Compound & Symmetry & Method & Result \\
\hline
Sr$_2$IrNi & No. 160 & r2SCAN & lattice constant a 4.178 Å; lattice constant c 24.39 Å \\
Cs$_4$Na$_4$Tl$_4$Bi$_3$Sb & No. 160 & HSE06 & calculated band gap 0.6 eV \\